We ran DFT-HSE06 on the Hg_Tl defect in rhombohedral TlGaF₆ (R3̄, #148) (1 in 4) and found that its computed widest gap near the Fermi level is 3.400 eV, its computed gap between filled and empty levels is 0.000 eV, its net spin moment of the cell is 1 μB and its largest spin moment on one atom is 0.317 μB.
We ran DFT-HSE06 on monoclinic Cd₃Hg₂ZnSbSe₅ (Cm, #8) (far pair) and found that its computed widest gap near the Fermi level is 0.445 eV and its computed gap between filled and empty levels is 0.000 eV.
We ran WC on the neutral V_Ti defect (site 1 of 2) in triclinic SrPbTi₂O₆ (P1̄, #2) (40-atom cell) (remark: doubtful: the moment doesn't fit the electron count, so bands are partly filled on this k-mesh) and found that its computed widest gap near the Fermi level is 0.861 eV and its computed gap between filled and empty levels is 0.000 eV. In the lab, Pb0.5Sr0.5TiO3 (alloy) shows an optical gap of 3.55 eV (film).
We ran LMBJ on the In_Ga defect (site 2 of 3) in monoclinic Cu₄Ga₃AlO₈ (P2/m, #10) (1 in 6) and found that its computed widest gap near the Fermi level is 1.465 eV and its computed gap between filled and empty levels is 1.465 eV.
We ran DFT (LDA) on the Ba_K defect (site 2 of 3) in monoclinic K₃NaCu₂P₂ (Pm, #6) (1 in 12) and found that its computed widest gap near the Fermi level is 0.905 eV and its computed gap between filled and empty levels is 0.000 eV.
We ran GW (G0W0 from PBE) on monoclinic In₅Al₃P₃As₅ (Pm, #6) and found that its computed widest gap near the Fermi level is 1.390 eV and its computed gap between filled and empty levels is 1.390 eV.
We ran DFT-PBEsol on the neutral V_Se defect (site 4 of 4) in orthorhombic elemental selenium (Se) (P2₁2₁2₁, #19) (32-atom cell) and found that its computed widest gap near the Fermi level is 1.255 eV and its computed gap between filled and empty levels is 1.255 eV. Measurements on undoped Se (hexagonal, P3121) find a band gap of 1.74 eV (300 K).
When a neutral Si-on-Te antisite in BaAg2SiSe2Te2 (C2) (32-atom cell) is calculated with DFT-PBEsol, the computed widest gap near the Fermi level is 0.281 eV and the computed gap between filled and empty levels is 0.000 eV.